First-principles data

bare Cu(111) versus hydroxylated monoclinic ZrO2(-111), with 4.5 bridging OH per nm², initial uptake of Hf(NO3)4 with no inhibitor, P_prec = 10 Pa
functional: transition-state theory on optB88-vdW//r²SCAN+rVV10 (no better than guessing on published processes)
remark: r2SCAN+rVV10 missed its lab check on sticking probabilities; first steps on ideal surfaces, not a film's selectivity; this approach missed its lab check on selectivity; uptake on Cu(111) may be too high; uptake on ZrO2 may be too high
decadic logarithm of the uptake rate ratio r(Cu(111))/r(ZrO2) at 150 °C: 0.0
decadic logarithm of the uptake rate ratio r(Cu(111))/r(ZrO2) at 250 °C: 0.0
decadic logarithm of the uptake rate ratio r(Cu(111))/r(ZrO2) at 350 °C: 0.0